Simulation summary

* Zr$_2$GaMn$_2$YN$_6$ (space group Cm): r2SCAN D$_{calc}$ 5.77 g/cm^3, energy relative to competing phases 110 meV per atom, cohesive energy E$_c$ 5.67 eV atom⁻¹
* TiCr$_2$Cu$_5$O$_8$ (space group C2/m): r²SCAN+U G 45 GPa, Young's modulus 121 GPa
* W2Mo2Mn (space group P4/nmm): r2SCAN D$_{calc}$ 13.08 g/cm^3, energy relative to competing phases 11 meV per atom, density of states at the Fermi energy 0.52 per eV per atom
* SnLa$_3$ (space group Pm-3n): r2SCAN (remark: the magnetic order is undecided) maximum local moment m$_{max}$ 0.21 Bohr magnetons, magnetization 0.10 T, magnitude of the spin polarisation P at the Fermi energy 0.00 %
* ScZn$_2$F$_7$ (space group P-1), NM calculation: r2SCAN D$_{calc}$ 4.24 g/cm^3, cohesive energy E$_c$ 4.54 eV atom⁻¹
* Mn$_3$Ti$_3$N (space group Fd-3m), (111) surface plane: r2SCAN surface formation energy 2.03 J m-2
* Sc4Ge4NO2F27 (space group Pm): r²SCAN+rVV10 ΔH$_f$ -3.08 eV atom⁻¹
* MnAg$_2$BaO$_6$ (space group P2$_1$/m): r2SCAN total magnetic moment per atom 0.00 μB per atom